Computed values

Q: What does optB86b-vdW on r2SCAN geometries give for Ga at the Al position (Ga_{Al}) in intermetallic PtAl2 in #225 (rich limits from the elemental reference phases or the onset of spontaneous vacancy formation, neglecting secondary compound phases) (remark: not checked against measurements)?
A: The dissolution energy of Ga from bulk Ga (Pt-rich) is -0.85 eV and the dissolution energy of Ga from bulk Ga (Al-rich) is 0.48 eV.

Task: estimate the r2SCAN+rVV10 on rescaled r2SCAN geometries result for interstitial F in Ta4N3 in I4/mmm (most stable site, F taken from HF with release of H2) (remark: not checked against measurements).
Answer: solution energy without ZPE correction 2.77 eV and zero-point-corrected dissolution energy (zero-point term from r²SCAN) 2.71 eV

Task: estimate the optB86b-vdW on r2SCAN geometries result for interstitial vanadium in TiSi2 (titanium silicide) in #63 (remark: not checked against measurements).
Answer: V defect formation energy (reference: elemental bulk V) 2.61 eV

Q: What does HSE06 on r2SCAN geometries give for interstitial Rh in amorphous AlN (+2 charge state, Fermi level at the middle of the gap, averaged over supercells using the most stable site in each) (remark: not checked against measurements; a learned potential made the glass; charge or spin leaves the guest in some cells)?
A: The solution energy referenced to the isolated Rh atom is -1.82 eV.

Task: estimate the optB86b-vdW on r2SCAN geometries result for interstitial Os (Os_{i}) in Ta2C (tantalum carbide) in #164 (remark: not checked against measurements; a lower, disordered structure isn't counted).
Answer: Os defect formation energy (reference: elemental bulk Os) 6.95 eV

Task: estimate the RPBE on r2SCAN geometries result for Pt at the Al position (Pt_{Al}) in V2AlC (vanadium aluminum carbide) in #194 (remark: not checked against measurements).
Answer: dissolution energy of Pt with elemental bulk Pt and Al as reference states -0.46 eV

Task: estimate the RPBE on r2SCAN geometries result for Pt at the Ir position (Pt_{Ir}) in IrO2 (iridium oxide) in #136 (rich limits from the elemental reference phases or the onset of spontaneous vacancy formation, neglecting secondary compound phases) (remark: not checked against measurements).
Answer: dissolution energy of Pt from bulk Pt (Ir-rich) 1.07 eV and dissolution energy of Pt from bulk Pt (O-rich) -0.76 eV

Q: What does DFT-r2SCAN give for Cd at the N position (Cd_{N}) in TaN (tantalum nitride) in #187 (remark: not checked against measurements; a structure wasn't relaxed in its final electronic state; may not be converged with the cell's size)?
A: The dissolution energy of Cd with bulk Cd and N2 as reference states is 14.03 eV.

Task: estimate the r2SCAN+rVV10 on r2SCAN geometries result for interstitial Ir in amorphous Al2SiO5 (+1 charge state, Fermi level at the middle of the gap, averaged over supercells using the most stable site in each) (remark: not checked against measurements; a learned potential made the glass).
Answer: formation energy in the Ir-rich limit (bulk Ir reference) 4.04 eV and solution energy referenced to the isolated Ir atom -3.53 eV

Q: What does optB86b-vdW on r2SCAN geometries give for Y on Ni's site in Ni2Si in Pnma (the lowest of the inequivalent sites, rich limits set by the pure elements or spontaneous vacancies, ignoring other compounds) (remark: not checked against measurements)?
A: The dissolution energy of Y from bulk Y (Ni-rich) is 1.75 eV and the dissolution energy of Y from bulk Y (Si-rich) is 0.95 eV.

Q: What does PBEsol on r2SCAN geometries give for Ni at the Ir position (Ni_{Ir}) in IrSi (iridium silicide) in #62 (rich limits from the elemental reference phases or the onset of spontaneous vacancy formation, neglecting secondary compound phases) (remark: not checked against measurements)?
A: The dissolution energy of Ni from bulk Ni (Ir-rich) is 0.03 eV and the dissolution energy of Ni from bulk Ni (Si-rich) is -1.42 eV.

Q: What does RPBE on r2SCAN geometries give for Ga at the C position (Ga_{C}) in MoC (molybdenum carbide) in #187 (remark: not checked against measurements)?
A: The solution energy of Ga relative to bulk Ga and diamond is 4.86 eV.

Q: What does DD-PBE0 on r2SCAN geometries give for interstitial Sb in amorphous La2O3 (charge state 0, averaged over the lowest-energy site in each cell) (remark: not checked against measurements; a learned potential made the glass; the glass settled further in some cells; this method may prefer other sites)?
A: The solution energy referenced to the isolated Sb atom is -1.55 eV.

Q: What does RPBE on r2SCAN geometries give for Mg at the Si position (Mg_{Si}) in NbSi2 (niobium silicide) in #180 (remark: not checked against measurements)?
A: The dissolution energy of Mg with elemental bulk Mg and Si as reference states is 1.38 eV.

Task: estimate the DFT-r2SCAN result for Nb at the Ti position (Nb_{Ti}) in Ti5Si3 (titanium silicide) in #193 (lowest-energy inequivalent site, rich limits bounded by the elemental phases or spontaneous vacancy formation, competing compounds not considered) (remark: not checked against measurements).
Answer: dissolution energy of Nb from bulk Nb (Ti-rich) 0.22 eV and dissolution energy of Nb from bulk Nb (Si-rich) -1.09 eV

Task: estimate the PBEsol on r2SCAN geometries result for interstitial Zn (Zn_{i}) in Ti2AlN (titanium aluminum nitride) in #194 (remark: not checked against measurements).
Answer: Zn defect formation energy (reference: elemental bulk Zn) 1.63 eV

Task: estimate the DFT-r2SCAN result for Zr at the Ti position (Zr_{Ti}) in TiB2 (titanium boride) in #191 (remark: not checked against measurements; may not be converged with the cell's size).
Answer: dissolution energy of Zr with elemental bulk Zr and Ti as reference states 0.75 eV

Task: estimate the PBEsol on r2SCAN geometries result for Au on Al's site in Ru2Al3 in I4/mmm (the lowest of the inequivalent sites) (remark: not checked against measurements).
Answer: dissolution energy of Au with elemental bulk Au and Al as reference states 2.01 eV

Q: What does PBEsol on r2SCAN geometries give for an extra Ta atom in amorphous Ru70Ta30 (relaxed from the largest voids, mean over sites) (remark: not checked against measurements; a learned potential made the glass)?
A: The formation energy in the Ta-rich limit (bulk Ta reference) is -0.29 eV.

Task: estimate the PBE0-D3(BJ) on r2SCAN+rVV10 geometries result for one Ar atom in Sc2O3 in non-crystalline form (most favorable site in one cell, center to nearest glass atom 1.22 Å before insertion, shortest contact after insertion 2.65 Å for Ar–O) (remark: not checked against measurements; a learned potential made the glass; bonds of the glass change).
Answer: solution energy E_sol (gas-phase reference, negative = bound) 1.78 eV

Q: What does PBE0-D3(BJ) on r2SCAN+rVV10 geometries give for one N2 molecule in HfAl2O5 in non-crystalline form (most favorable site in one cell, center to nearest glass atom 0.98 Å before insertion, shortest contact after insertion 2.36 Å for N–Hf) (remark: not checked against measurements; a learned potential made the glass; bonds of the glass change; for the intact gas, which may also react with the glass)?
A: The solution energy E_sol (gas-phase reference, negative = bound) is 0.97 eV.

Task: estimate the RPBE on rescaled r2SCAN geometries result for Cl trapped at a vacancy of Ti in TiC (titanium carbide) in #225 (Cl at Ti vacancy, 5 Ti and 6 C neighbours, host C displaced off lattice sites, vacancy formation included, Cl from HCl releasing H2, elemental Ti reference) (remark: not checked against measurements).
Answer: solution energy without ZPE correction 6.49 eV and zero-point-corrected dissolution energy (zero-point term from r²SCAN) 6.51 eV

Task: estimate the DFT-r2SCAN result for Sc at the Al position (Sc_{Al}) in intermetallic NbAl3 in #139 (lowest-energy inequivalent site, rich limits bounded by the elemental phases or spontaneous vacancy formation, competing compounds not considered) (remark: not checked against measurements).
Answer: dissolution energy of Sc from bulk Sc (Nb-rich) 0.00 eV and dissolution energy of Sc from bulk Sc (Al-rich) 0.64 eV

Task: estimate the PBEsol on rescaled r2SCAN geometries result for interstitial F in Os in P63/mmc (most stable site, F next to 4 Os, F taken from HF with release of H2) (remark: not checked against measurements).
Answer: solution energy without ZPE correction 8.08 eV and zero-point-corrected dissolution energy (zero-point term from r²SCAN) 8.08 eV